DFT (r2SCAN) gives InAl3P2SbAs [Amm2, #38] (at 3 GPa) a lattice parameter along the a axis of 4.029 Å, a length of lattice vector b of 8.145 Å, a cell length c of 11.44 Å, a crystal density of 4.021 g/cm³, a mean nearest-neighbour distance of 2.437 Å and a d_min(In–first shell) of 2.504 Å.
DFT (r2SCAN) predicts that Ga2Al2AsSb3 [P3m1] (-2% biaxial strain in the (11-20) plane) has a lattice parameter along the a axis of 4.212 Å, a cell length c of 13.79 Å, a crystal density of 4.885 g/cm³, a mean nearest-neighbour distance of 2.557 Å, a d_min(Al–first shell) of 2.607 Å and a longest Al bond length in the first coordination shell of 2.639 Å.
DFT (r2SCAN) predicts that Hf3Nb5Ru4 [I4/mmm] (-1% uniaxial strain along [001]) has a lattice parameter along the a axis of 4.522 Å, a cell length c of 20.22 Å, a crystal density of 11.28 g/cm³, a mean nearest-neighbour distance of 2.790 Å, a d_min(Nb–first shell) of 2.756 Å and a longest Nb bond length in the first coordination shell of 3.198 Å.
DFT (r2SCAN) gives Ga2S3 [Imm2] a lattice parameter along the a axis of 3.674 Å, a length of lattice vector b of 11.13 Å, a cell length c of 5.349 Å, a crystal density of 3.579 g/cm³ and a mean nearest-neighbour distance of 2.249 Å. Measurements on Ga2S3 (β) find a density of 3.63 g/cm³ (300 K).